crystal; case; method; remark; isotropic ¹⁷O hyperfine constant a_iso [MHz]; smallest-magnitude principal component of the oxygen-17 hyperfine interaction [MHz]; intermediate-magnitude principal value of the ¹⁷O hyperfine tensor [MHz]; largest-magnitude ¹⁷O A-tensor principal component [MHz]
a-In–Ga–Zn–O with cation ratio In:Ga:Zn = 2:1:3; "O atom (neighbours Zn at 1.99 Å (which has 4 O), Zn at 2.01 Å (4 O), In at 2.13 Å (6 O), In at 2.24 Å (5 O); 3.48 Å from the defect) at an O vacancy with one H 2.1 Å away (charge 0; as H on metal; the missing O was bonded to 2 In, 1 Ga and 1 Zn; the metals nearest to the vacant site are In at 1.7 Å, In at 1.8 Å, Ga at 2.5 Å, Zn at 2.6 Å and Zn at 3.2 Å)"; HSE06 on r2SCAN geometries; "not checked against measurements; a learned potential made the glass; this form is never the stable one in HSE06"; -26.6; -17.4; -17.5; -44.8
a-In–Ga–Zn–O with cation ratio In:Ga:Zn = 1:2:1; "O atom (neighbours Zn at 1.91 Å (which has 4 O), Ga at 1.94 Å (4 O), Zn at 2.14 Å (5 O), In at 2.15 Å (6 O); 3.27 Å from the defect) at an O vacancy with two H 2.4 and 2.7 Å away (charge +1; as H2; the missing O was bonded to 1 In, 1 Ga and 1 Zn; the metals nearest to the vacant site are Ga at 2.0 Å, Zn at 2.0 Å, In at 2.9 Å, Ga at 3.1 Å and Ga at 3.2 Å)"; LAK on r2SCAN geometries; "not checked against measurements; a learned potential made the glass; this form is never the stable one in HSE06"; -29.1; -21.0; -21.1; -45.1
amorphous Ga-Zn oxide (Ga:Zn = 2:1); "O atom (neighbours Ga at 1.92 Å (which has 4 O), Ga at 2.00 Å (4 O), Ga at 2.05 Å (5 O), Zn at 2.20 Å (4 O); 2.88 Å from the defect) at an O vacancy (charge +1; the missing O was bonded to 3 Ga; nearest metals Ga at 1.6 Å, Ga at 2.1 Å, Ga at 2.2 Å, Ga at 3.1 Å and Zn at 3.3 Å)"; HSE06 on r2SCAN geometries; "not checked against measurements; a learned potential made the glass; this form is never the stable one in HSE06"; -30.3; -21.3; -21.3; -48.3
a-In–Ga–Zn–O with cation ratio In:Ga:Zn = 3:1:1; "O atom (neighbours Zn at 1.94 Å (which has 4 O), In at 2.13 Å (4 O), In at 2.13 Å (5 O); 3.48 Å from the defect) at an O vacancy holding one H (charge 0; as H on metal; the missing O was bonded to 2 In and 1 Zn; nearest metals In at 1.9 Å, Zn at 2.0 Å, In at 2.5 Å, Ga at 3.3 Å and In at 3.5 Å)"; HSE06 on r2SCAN geometries; "not checked against measurements; a learned potential made the glass; it may ionize in a larger cell; this form is never the stable one in HSE06"; -26.9; -19.6; -19.9; -41.3